Simulation summary

Calculations on the reaction Si-H + HBr → Si-Br + H2 of one molecule with one Si-H bond in a-SiCN:H (21 at.% H, Si46N32C26H28) (one representative site, reacting bond 1.5 Å, attacked Si coordinated by H (1.50 Å) and 3 C (1.78, 1.82, 1.97 Å), leaving H by 1 Si) with transition-state theory on r2SCAN+rVV10 (remark: not checked against measurements; the glass is a bond-switching model; other bonds change too; this glass's gap and easiest reactions may be those of defects; may be several orders of magnitude too high; no tunnelling or back reaction) yield a log10 of the first-order rate constant in s⁻¹ at 25 °C for a molecule adjacent to the bond of -7.9 and a log10 of the rate in s⁻¹, normalized per bond, at the equilibrium gas loading for 1 bar and 25 °C of -7.9.
Calculations on the reaction Si-Si + CH3OH → Si-OCH3 + H-Si of one molecule with one Si-Si bond in a-Si:H supercell of composition H12Si108 (hydrogen atomic fraction 10%) (single site chosen for low TS energy: bond length 2.47 Å, attacked Si bound to 4 Si, leaving Si bound to 4 Si at 102°, 104° and 135° to the reacting bond) with transition-state theory on r2SCAN+rVV10 (remark: not checked against measurements; a learned potential made the glass; other bonds change too; may be several orders of magnitude too high; the highest of 3 saddles; includes the molecule's move from another atom, where it may react more easily; no tunnelling or back reaction) yield a log10 of the first-order rate constant in s⁻¹ at 25 °C for a molecule adjacent to the bond of 0.1.
With rev-vdW-DF2 + harmonic transition-state theory, we obtain for inward migration of oxygen at the Si/Ti-terminated (210) surface of TiSi (axes b < c < a, 1.0 O atoms/nm², from its most stable site up to 2.15 Å deep to that 2.15 to 4.3 Å deep) (remark: not checked against measurements; a host atom moved far off its site) a decadic logarithm of the 200 °C rate coefficient in s⁻¹ of -0.3, a decadic logarithm of the 300 °C rate coefficient in s⁻¹ of 2.0 and a decadic logarithm of the 400 °C rate coefficient in s⁻¹ of 3.6.
With r2SCAN+rVV10 + harmonic transition-state theory on rescaled rev-vdW-DF2 geometries and vibrations, we obtain for inward diffusion of O at the Si/Ti-terminated Ti5Si3(0001) surface (the most weakly bound atom of an adsorbed layer of 4.2 O atoms/nm² (2 per cell), with the others left on the surface, from its most stable site on the surface to that up to 2.15 Å deep) (remark: not checked against measurements; the slab may have a lower magnetic state; the saddle leads to a state with another adatom moved) a decadic logarithm of the 200 °C rate coefficient in s⁻¹ of -1.0, a decadic logarithm of the 300 °C rate coefficient in s⁻¹ of 1.4 and a decadic logarithm of the 400 °C rate coefficient in s⁻¹ of 3.1.
Calculations on N diffusion in Mo toward the stepped (321) surface (nitrogen overlayer of 10.8 atoms/nm² (6 per cell), most loosely bound atom migrating from its most stable interstitial site in the top 2.15 Å to its most stable adsorption site, others left adsorbed) with BEEF-vdW + harmonic transition-state theory on rescaled rev-vdW-DF2 geometries and vibrations (remark: not checked against measurements; metastable, as a structure with another adatom moved lies lower; a whole plane shifted sideways, so it may depend on the slab's size) yield a decadic logarithm of the 200 °C rate coefficient in s⁻¹ of -0.1, a decadic logarithm of the 300 °C rate coefficient in s⁻¹ of 2.2 and a decadic logarithm of the 400 °C rate coefficient in s⁻¹ of 3.9.
With r2SCAN+rVV10 + harmonic transition-state theory on rescaled rev-vdW-DF2 geometries and vibrations, we obtain for out-diffusion of N at the hexagonal MoSi2(10-11) surface terminated by Si (θ_N = 5.6 nm⁻² (4 atoms/cell), least-bound atom, IS: lowest minimum at depth 2.15–4.3 Å, FS: lowest subsurface minimum at depth ≤ 2.15 Å, rest of the adlayer still adsorbed) (remark: not checked against measurements; the layer reconstructs the surface, and other reconstructions may be lower; a lower route may have been missed) a decadic logarithm of the 200 °C rate coefficient in s⁻¹ of 5.0, a decadic logarithm of the 300 °C rate coefficient in s⁻¹ of 6.4 and a decadic logarithm of the 400 °C rate coefficient in s⁻¹ of 7.4.
With rev-vdW-DF2 + harmonic transition-state theory, we obtain for H penetration into stepped Rh(211) (hydrogen coverage 1.4 nm⁻², from the most favorable site on the surface to the most favorable one at most 2.15 Å beneath it, neglecting quantum tunneling) (remark: this method missed its lab check) a decadic logarithm of the 200 °C rate coefficient in s⁻¹ of 3.0, a decadic logarithm of the 300 °C rate coefficient in s⁻¹ of 4.7 and a decadic logarithm of the 400 °C rate coefficient in s⁻¹ of 5.9.
With rev-vdW-DF2 + harmonic transition-state theory, we obtain for outward hopping of H atoms at the RuAl(110) surface with Al/Ru termination (neglecting tunneling effects, 1.3 hydrogen atoms per square nanometer, reaching the best surface site from the best buried site no deeper than 2.15 Å) (remark: not checked against measurements; almost no barrier, so only a formal rate) a decadic logarithm of the 200 °C rate coefficient in s⁻¹ of 13.0, a decadic logarithm of the 300 °C rate coefficient in s⁻¹ of 13.1 and a decadic logarithm of the 400 °C rate coefficient in s⁻¹ of 13.1.
With BEEF-vdW + harmonic transition-state theory on rescaled rev-vdW-DF2 geometries and vibrations, we obtain for inward diffusion of B at the Ni-terminated δ-Ni2Si(100) surface (axes b < a < c, 1.9 B atoms/nm², from its most stable site on the surface to that up to 2.15 Å deep) (remark: not checked against measurements) a decadic logarithm of the 200 °C rate coefficient in s⁻¹ of 5.6, a decadic logarithm of the 300 °C rate coefficient in s⁻¹ of 6.8 and a decadic logarithm of the 400 °C rate coefficient in s⁻¹ of 7.7.
With transition-state theory on r2SCAN+rVV10, we obtain for the reaction Si-H + HBr → Si-Br + H2 of one molecule with one Si-H bond in silicon-rich amorphous SiN:H containing 13 at.% hydrogen (modeled as Si52N56H16) (representative 1.48 Å bond, attacked Si with 1 H, 2 N and 1 Si neighbours, leaving H with 1 Si neighbours) (remark: not checked against measurements; the glass is a bond-switching model; other bonds change too; may be several orders of magnitude too high; the highest of 3 saddles; the molecule is no longer intact at the start; rough, as the saddle's unstable mode wasn't resolved; a higher saddle may lie on the way; no tunnelling or back reaction) a log10 of the first-order rate constant in s⁻¹ at 25 °C for a molecule adjacent to the bond of -19.2.
With rev-vdW-DF2 + harmonic transition-state theory, we obtain for inward transport of atomic phosphorus at the CoSi2 (111) facet terminated by silicon (P coverage 2.0 atoms/nm², from the most stable surface site to the most stable subsurface site up to 2.58 Å deep) (remark: not checked against measurements; the thin clean slab is slightly more stable with its upper planes slid; the saddle leads to a state with a displaced host atom) a decadic logarithm of the 200 °C rate coefficient in s⁻¹ of -21.7, a decadic logarithm of the 300 °C rate coefficient in s⁻¹ of -15.8 and a decadic logarithm of the 400 °C rate coefficient in s⁻¹ of -11.6.
Calculations on the reaction Si-CH3 + H2S → Si-SH + CH4 of one molecule with one Si-CH3 bond in methyl-terminated OSG (SiCOH) with Me/Si ≈ 0.33 (Si30C10O55H30 cell) (scission of one 1.84 Å bond chosen for its low-lying transition state, with 3 O and 1 C around the attacked silicon and 3 H and 1 Si around the leaving carbon, whose other bonds lie 111°, 111° and 111° from it) with transition-state theory on r2SCAN+rVV10 (remark: not checked against measurements; the glass is a bond-switching model; may be several orders of magnitude too high; no tunnelling or back reaction) yield a log10 of the first-order rate constant in s⁻¹ at 25 °C for a molecule adjacent to the bond of -29.1 and a log10 of the rate in s⁻¹, normalized per bond, at the equilibrium gas loading for 1 bar and 25 °C of -30.1.
With transition-state theory on r2SCAN+rVV10, we obtain for the reaction W-O + NH3 → W-NH2 + H-O of one molecule with one W-O bond in WO3 glass (attack on W bonded to 6 O, cleaving one typical 1.93 Å bond to O that bridges 2 W at 109°) (remark: not checked against measurements; a learned potential made the glass; its cells are open ones, with large voids; the search is unsure in glasses with a metal; the attacked bond doesn't fully break; no tunnelling or back reaction) a log10 of the first-order rate constant in s⁻¹ at 400 °C for a molecule adjacent to the bond of 3.4, a log10 of the rate in s⁻¹, normalized per bond, at the equilibrium gas loading for 1 bar and 400 °C of 0.6, a log10 of the first-order rate constant in s⁻¹ at 900 °C for a molecule adjacent to the bond of 7.5 and a log10 of the rate in s⁻¹, normalized per bond, at the equilibrium gas loading for 1 bar and 900 °C of 2.6.
With RPBE + harmonic transition-state theory on rescaled rev-vdW-DF2 geometries and vibrations, we obtain for inward diffusion of Cl at the Cu(111) surface (2.0 Cl atoms/nm², from its most stable site on the surface to that 2.15 to 4.3 Å deep) (remark: not checked against measurements; a whole plane shifted sideways, so it may depend on the slab's size; the saddle leads to a state with a displaced host atom) a decadic logarithm of the 200 °C rate coefficient in s⁻¹ of -37.8, a decadic logarithm of the 300 °C rate coefficient in s⁻¹ of -29.1 and a decadic logarithm of the 400 °C rate coefficient in s⁻¹ of -23.0.
Calculations on the reaction S-S + H2 → S-H + H-S of one molecule with one S-S bond in GeS2 glass (at one 2.06 Å bond picked for a low transition state, for a low product and as typical, with the attacked S bonded to 1 S and 1 Ge, and the leaving S to 1 S and 1 Ge at an angle of 101° to the bond) with transition-state theory on r2SCAN+rVV10 (remark: not checked against measurements; a learned potential made the glass; other bonds change too; may be several orders of magnitude too high; no tunnelling or back reaction) yield a log10 of the first-order rate constant in s⁻¹ at 25 °C for a molecule adjacent to the bond of -24.8 and a log10 of the rate in s⁻¹, normalized per bond, at the equilibrium gas loading for 1 bar and 25 °C of -28.0.
Calculations on H out-diffusion at the ferromagnetic Co(0001) surface (Γ_H = 10.5 nm⁻² (5 atoms per cell), only the most weakly bound adatom moves, most stable site 2.15–4.3 Å deep → most stable site 0–2.15 Å deep, over-the-barrier only (no tunneling)) with BEEF-vdW + harmonic transition-state theory on rescaled rev-vdW-DF2 geometries and vibrations (remark: not checked against measurements) yield a decadic logarithm of the 200 °C rate coefficient in s⁻¹ of 6.2, a decadic logarithm of the 300 °C rate coefficient in s⁻¹ of 7.4 and a decadic logarithm of the 400 °C rate coefficient in s⁻¹ of 8.3.